Within transition-state theory on HSE06-D3(BJ)//r2SCAN+rVV10, the reaction [C2H2N3]* + MoCl5 → Cl* + [C2H2N3]MoCl4 at a full inhibitor layer of 1,2,4-triazole (bound by triazole + NH2* → C2H2N3* + NH3; 3.4 per nm²), less one molecule per cell, on amorphous Si3N4 surface with 4.3 NH2 nm⁻² and 4.3 NH nm⁻² (1.16 nm² surface unit cell, gas-phase pressure of 10 Pa) (remark: not checked against measurements; its edge-sharing tetrahedra may be unusually reactive; one patch of a glass that a learned potential made; the slab has a lower form; with estimated vibrations) is found to have a log10 of the forward rate constant from the adsorbed state (s⁻¹) at 400 °C of -2.2.